{"compound": "thermal ALD of Mo5Si3 on Si-terminated Mo5Si3(110) from Mo(C6H6)2, then Si2H6", "system": "doses: 10 Pa for 2 s then 100 Pa for 10 s, with 5 s purges", "method": "a mean-field microkinetic model on rev-vdW-DF2 (worse than guessing on published processes)", "remark": "this model missed its lab check; the model has no sink for the precursor's carbon, so any that stays limits growth; no growth of Mo5Si3; that may be false, as this functional puts deposition too far uphill; the lack of growth may be false, as a ligand can't leave in the model", "net Mo growth per cycle (100 °C) [atoms/nm²]": 0.00, "net Si growth per cycle (100 °C) [atoms/nm²]": 0.00}
{"compound": "thermal ALD of MoSi2 by sequential MoCl5, then SiHCl3, then H2 exposures on Mo/Si-terminated tetragonal-phase MoSi2(110)", "system": "doses: 10 Pa for 2 s then 100 Pa for 10 s then 100 Pa for 10 s, with 5 s purges", "method": "a mean-field microkinetic model on rev-vdW-DF2 (worse than guessing on published processes)", "remark": "this model missed its lab check; some by-products' volatility is assumed; by-products leave only because the model's crowding weakens their binding; self-limited growth; the amount may depend on the film's assumed reach", "net Mo growth per cycle (300 °C) [atoms/nm²]": 0.51, "net Si growth per cycle (300 °C) [atoms/nm²]": 1.0, "net Mo growth per cycle (400 °C) [atoms/nm²]": 3.7, "net Si growth per cycle (400 °C) [atoms/nm²]": 7.4}
{"compound": "thermal ALD of Mo on Mo(321) from Mo(C6H6)2, then NH3", "system": "doses: 10 Pa for 2 s then 100 Pa for 10 s, with 5 s purges", "method": "a mean-field microkinetic model on RPBE//rev-vdW-DF2 (worse than guessing on published processes)", "remark": "this model missed its lab check; every site acts as a step edge in the model; the precursor already loosens a ligand as it lands; the model has no sink for the precursor's carbon, so any that stays limits growth; saturation is unsure, as dense layers rebuild the surface; no growth of Mo, with solid C favoured; that may be false, as this functional puts deposition too far uphill", "net Mo growth per cycle (200 °C) [atoms/nm²]": 0.00}